Crystal & Symmetry & System & Functional & Remark & Result \\
\hline
F6GaTi & No. 148 & neutral Vac_Ga, 32 atoms/cell & r2SCAN & - & average nearest-neighbor outward relaxation at the defect site 0.235 Å; maximum host-atom displacement 0.239 Å \\
Al6CoCu2Ni3 & No. 38 & neutral Al_Ni (site 1 of 3), 24 atoms/cell & r2SCAN & - & average nearest-neighbor outward relaxation at the defect site 0.049 Å; maximum host-atom displacement 0.099 Å \\
S2Sb6Te7 & No. 2 & neutral Vac_Sb (next to 2 S and 4 Te), 30 atoms/cell & rVV10 & - & average nearest-neighbor outward relaxation at the defect site 0.061 Å; maximum host-atom displacement 0.238 Å \\
MgH4O2At2 & C2/m & neutral At vacancy, 36-atom cell & HSE06 & - & average nearest-neighbor outward relaxation at the defect site -0.028 Å; maximum host-atom displacement 0.692 Å \\
Cd3MgS3Te & No. 8 & neutral Vac_Cd (site 4 of 6), 32 atoms/cell & r2SCAN & - & average nearest-neighbor outward relaxation at the defect site -0.311 Å; maximum host-atom displacement 1.158 Å \\
InAl5P3As3 & P3m1 & neutral P-on-As antisite (site 1 of 3), 36-atom cell & r2SCAN & - & average nearest-neighbor outward relaxation at the defect site -0.069 Å; maximum host-atom displacement 0.072 Å \\
OSc6Sn2 & No. 164 & neutral Sn_Sc, 27 atoms/cell & r2SCAN & doubtful: the result may have an error that comes from the set-up or the analysis & average nearest-neighbor outward relaxation at the defect site 0.256 Å \\
Ni3O6Pt & No. 146 & neutral Pt_Ni (site 2 of 3), 40 atoms/cell & r2SCAN & - & average nearest-neighbor outward relaxation at the defect site 0.011 Å; maximum host-atom displacement 0.215 Å \\
HfS6Sn2 & No. 164 & neutral Vac_Hf, 36 atoms/cell & r2SCAN+D3(BJ) & - & average nearest-neighbor outward relaxation at the defect site -0.017 Å; maximum host-atom displacement 0.078 Å \\
Ti2NbZn & P4/mmm & neutral Zn-on-Ti antisite, 32-atom cell & r2SCAN & - & average nearest-neighbor outward relaxation at the defect site -0.017 Å; maximum host-atom displacement 0.079 Å \\
nickel cyanamide & No. 63 & neutral Vac_Ni, 32 atoms/cell & PBEsol & - & average nearest-neighbor outward relaxation at the defect site 0.149 Å; maximum host-atom displacement 0.168 Å \\
CuMoTi & No. 129 & neutral Ti_Cu, 24 atoms/cell & r2SCAN & - & average nearest-neighbor outward relaxation at the defect site 0.044 Å; maximum host-atom displacement 0.104 Å \\
Ga2BN3 & Imm2 & neutral Ga-on-N antisite (next to 1 B), 30-atom cell & r2SCAN & doubtful: the result may have an error that comes from the set-up or the analysis & average nearest-neighbor outward relaxation at the defect site 0.294 Å \\
α-potassium lutetium double tungstate & - & neutral Vac_O (site 2 of 4), 24 atoms/cell & r2SCAN & - & average nearest-neighbor outward relaxation at the defect site 0.182 Å; maximum host-atom displacement 0.323 Å \\
YGeBi & Cmcm & neutral Y vacancy, 30-atom cell & r2SCAN & - & average nearest-neighbor outward relaxation at the defect site -0.035 Å; maximum host-atom displacement 0.236 Å \\
ZnInGaSe3Te & P1 & neutral Te-on-Se antisite (site 3 of 3), 35-atom cell & r2SCAN & - & average nearest-neighbor outward relaxation at the defect site 0.102 Å; maximum host-atom displacement 0.131 Å \\
BrI5Rb2Ti & No. 107 & neutral I_Br, 36 atoms/cell & HSE06 & - & average nearest-neighbor outward relaxation at the defect site 0.143 Å; maximum host-atom displacement 0.143 Å \\
Al7Ni5Rh2 & No. 10 & neutral Rh_Al (site 4 of 4), 28 atoms/cell & r2SCAN & - & average nearest-neighbor outward relaxation at the defect site 0.066 Å; maximum host-atom displacement 0.080 Å \\
MnNi6Zn & No. 187 & neutral Vac_Ni (site 1 of 2), 24 atoms/cell & r2SCAN & - & average nearest-neighbor outward relaxation at the defect site -0.017 Å; maximum host-atom displacement 0.114 Å \\
HfSbTi & No. 129 & neutral Hf_Sb, 24 atoms/cell & r2SCAN & - & average nearest-neighbor outward relaxation at the defect site -0.015 Å; maximum host-atom displacement 0.047 Å \\
Al4AuBa2Pd & No. 38 & neutral Vac_Ba (19-fold site), 32 atoms/cell & r2SCAN & - & average nearest-neighbor outward relaxation at the defect site -0.046 Å; maximum host-atom displacement 0.372 Å \\
Ag2Au5 & No. 2 & neutral Vac_Au (next to 3 Ag and 9 Au), 28 atoms/cell & r2SCAN & - & average nearest-neighbor outward relaxation at the defect site -0.044 Å; maximum host-atom displacement 0.094 Å \\
AuO2Pd & No. 194 & neutral Au_Pd, 32 atoms/cell & r2SCAN & - & average nearest-neighbor outward relaxation at the defect site 0.147 Å; maximum host-atom displacement 0.162 Å \\
MoIr2Co & I4/mmm & neutral Co-on-Mo antisite, 32-atom cell & r2SCAN & - & average nearest-neighbor outward relaxation at the defect site -0.009 Å; maximum host-atom displacement 0.020 Å \\
CrMn2Si & No. 123 & neutral Mn_Cr, 32 atoms/cell & PBEsol & - & average nearest-neighbor outward relaxation at the defect site 0.008 Å; maximum host-atom displacement 0.033 Å \\
Au4CuMg2Sn & No. 166 & neutral Vac_Au (14-fold site), 32 atoms/cell & r2SCAN & - & average nearest-neighbor outward relaxation at the defect site -0.078 Å; maximum host-atom displacement 0.945 Å \\
Lu2Si2O7 & P41212 & neutral O vacancy (site 4 of 4), 44-atom cell & HSE06 & - & average nearest-neighbor outward relaxation at the defect site -0.230 Å; maximum host-atom displacement 0.242 Å \\
K2NbO6Ru & No. 225 & neutral Vac_Nb, 40 atoms/cell & r2SCAN & - & average nearest-neighbor outward relaxation at the defect site 0.233 Å; maximum host-atom displacement 0.311 Å \\
AgAl3Ge2Sc3 & No. 157 & neutral Sc_Al, 27 atoms/cell & r2SCAN & - & average nearest-neighbor outward relaxation at the defect site 0.034 Å; maximum host-atom displacement 0.175 Å \\
As2Pd8Pt & No. 2 & neutral Vac_Pd (next to 2 As), 33 atoms/cell & r2SCAN & doubtful: the result may have an error that comes from the set-up or the analysis & average nearest-neighbor outward relaxation at the defect site -0.080 Å \\
BaInP & No. 129 & neutral Vac_In, 24 atoms/cell & r2SCAN & - & average nearest-neighbor outward relaxation at the defect site 0.057 Å; maximum host-atom displacement 0.404 Å \\
CSi4 & No. 12 & neutral Vac_C, 30 atoms/cell & r2SCAN & - & average nearest-neighbor outward relaxation at the defect site -0.239 Å; maximum host-atom displacement 1.561 Å \\